Calculations on an O atom (of a hydroxyl; neighbours Ga at 1.99 Å (which has 5 O), Ga at 1.99 Å (4 O), Ga at 2.03 Å (5 O); H at 0.998 Å; 1.0 Å from the defect) at an O vacancy with two H 4.2 and 7.2 Å away (charge +2; as one H on metal and a hydroxyl; the missing O was bonded to 3 Ga; the metals nearest to the vacant site are Ga at 1.9 Å, Ga at 2.2 Å, Ga at 2.3 Å, Ga at 3.0 Å and Ga at 3.0 Å) in amorphous InGaO_x (In/Ga = 1/5) with r2SCAN ΔSCF (remark: a learned potential made the glass; without the cell's charged background, about 0.2 eV higher per unit of positive charge) yield a ΔBE(O 1s) relative to the O mean in the defect-free film of 2.06 eV.
Calculations on an O atom (in C4H10AlO; bonded to C and Al, and to Ir of the surface) of the adsorbed product of the step AlMe2(OiPr) → AlMe(OiPr)* + Me* on bare Ir(111) (coverage 0.98 per nm²) with RPBE ΔSCF on r2SCAN+rVV10 geometries (remark: not checked against measurements; the product may have lower forms) yield a core-level O 1s binding-energy shift (relative to O bonded to C and Al in gaseous AlMe2(OiPr), after adding the adsorbate-free surface's work function) of -0.38 eV.